First-principles data

- Σ11 (110) twist grain boundary in bcc W: r2SCAN meta-GGA shortest tungsten-tungsten distance 2.61 angstrom